Compound  Case  Functional  Remark  Result
gaseous LaCl3(NH3)  name: amminetrichlorolanthanum  ωB97M-V without VV10//ωB97X-D3(BJ)  -  molecular dipole moment 3.21 D
gaseous SiMe3(hmds)  hmds: bis(trimethylsilyl)amido  PBE0-D3(BJ)  -  μ 0.02 D; ε_HOMO -6.81 eV; calculated E_gap (HOMO-LUMO) 6.50 eV; ZPVE 897.5 kJ mol⁻¹; S°(298 K) 630 J/(mol K); calculated harmonic wavenumber of the strongest IR absorption band 945 1/cm
gaseous SnF2(OH)2  -  PBE0-D3(BJ)  -  μ 0.47 D; ε_HOMO -10.07 eV; calculated E_gap (HOMO-LUMO) 7.48 eV; ZPVE 79.7 kJ mol⁻¹; S°(298 K) 369 J/(mol K); calculated harmonic wavenumber of the strongest IR absorption band 3888 1/cm
gaseous [LaBr3]2  -  PBE0-D3(BJ)  -  μ 3.86 D; ε_HOMO -8.03 eV; calculated E_gap (HOMO-LUMO) 5.23 eV; ZPVE 11.4 kJ mol⁻¹; S°(298 K) 587 J/(mol K); calculated harmonic wavenumber of the strongest IR absorption band 217 1/cm
gaseous NH2Br  name: bromoamine  ωB97M-V without VV10//ωB97X-D3(BJ)  -  molecular dipole moment 1.73 D; rotationally averaged electronic polarisability in the static limit 5.05 Å^3
gaseous BCl2Br  name: bromodichloroborane  ωB97M-V without VV10//ωB97X-D3(BJ)  -  molecular dipole moment 0.02 D; rotationally averaged electronic polarisability in the static limit 9.39 Å^3
gaseous RhCp(CO)  name: carbonyl(cyclopentadienyl)rhodium  ωB97M-V without VV10//ωB97X-D3(BJ)  a ground state's spin is unsure  molecular dipole moment 2.04 D
gaseous Ta(O)Me2  name: dimethyloxotantalum  ωB97M-V without VV10//ωB97X-D3(BJ)  -  molecular dipole moment 3.47 D
gaseous ScCl3(OMe2)  -  PBE0-D3(BJ)  -  μ 6.31 D; ε_HOMO -8.57 eV; calculated E_gap (HOMO-LUMO) 7.02 eV; ZPVE 225.5 kJ mol⁻¹; S°(298 K) 450 J/(mol K); calculated harmonic wavenumber of the strongest IR absorption band 454 1/cm
gaseous W(C6H5O)6 (C6H5O has SMILES [O-]c1ccccc1)  from the crystal with space group P21/c, 4 formula units per primitive cell  rev-vdW-DF2  -  molecular dipole moment 0.90 D; ⟨W–O⟩ 1.926 Å
free pair of neutral niobium and cadmium atoms  lowest electronic state found, positive if the Cd end is positive  scalar-relativistic r2SCAN  -  dipole moment μ at an interatomic distance of 0.7 Å -5.08 D; dipole moment μ at an interatomic distance of 0.8 Å -0.70 D; dipole moment μ at an interatomic distance of 0.9 Å -4.01 D; dipole moment μ at an interatomic distance of 1 Å -4.54 D; dipole moment μ at an interatomic distance of 1.1 Å -4.99 D; dipole moment μ at an interatomic distance of 1.2 Å -5.22 D
gaseous [BHMe2]2  -  PBE0-D3(BJ)  -  μ 0.00 D; ε_HOMO -8.48 eV; calculated E_gap (HOMO-LUMO) 8.19 eV; ZPVE 465.9 kJ mol⁻¹; S°(298 K) 373 J/(mol K); calculated harmonic wavenumber of the strongest IR absorption band 1705 1/cm